Simulation summary

## Cs2MoBr5I (I4mm), -2.25% biaxial strain in the (001) plane
AM05 results
net spin moment: 0.2 μB per atom

## LiGa3 (Cmmm)
AM05 results
density of states N(E) averaged over approximately EF ± 0.2 eV: 0.339 states/eV per atom
avg. Fermi velocity vF: 11.53 10⁵ m/s

## LiHfPtGa (F-43m)
MACE-MPA-0 (machine-learned potential) results
minimum optical phonon frequency ω_min at the Γ point (imaginary modes negative): 147.1 cm^-1

## Rb4CdAs2 (R-3m), on the lattice of K4CdAs2
LAK results
electron band mass: 0.27 mₑ

## Ag2CdSiTe4 (C2)
DFT (r2SCAN) results
total energy with respect to the I-42m-ordered phase: -6.868 meV per atom

## alpha-silver gallium oxide (R-3m), +1.6% uniaxial strain along [0001]
DSH results
calculated minimum direct band gap: 3.664 eV
expt.: unstrained AgGaO2 (β, Pna21): band gap = 2.1 eV

## CoCuAl (Imma)
DFT (r2SCAN) results
remark: doubtful: it includes the strain energy of another functional's geometry
E_form: -0.1 eV/atom

## Ga3Al3Sb2PAs3 (Cm), +3% uniaxial strain along [100]
optB88-vdW results
calculated band gap: 0.9 eV